Simulation summary

## Sn4Se3S (Cm)
LAK results
remark: doubtful: it includes the strain energy of another functional's geometry
excess enthalpy over a mechanical mixture of P21/m SnS and P21/m SnSe: 1.652 meV atom⁻¹